DFT results

[DFT-PBEsol] TaNbO5 [#31], -3% biaxial strain in the (001) plane: energy relative to the unstrained cell = 27.24 meV/atom, mean in-plane stress, positive in tension = -10.45 GPa
[PET-OMat-S+D3(BJ) (machine-learned potential)] K2PtC2 [P-3m1], +2% biaxial strain in the (0001) plane, other dimensions held: energy relative to the unstrained cell = 3.661 meV/atom, mean in-plane stress, positive in tension = 1.188 GPa
[DFT (LDA)] SiGe7 [#25], +1% biaxial strain in the (001) plane, other dimensions held: energy relative to the unstrained cell = 2.596 meV/atom, mean in-plane stress, positive in tension = 1.881 GPa
[PET-OMat-S (machine-learned potential)] WSeTe, sheet, +1% biaxial strain in its plane: energy relative to the unstrained cell = 2.619 meV/atom, mean in-plane stress, positive in tension = 1.205 N/m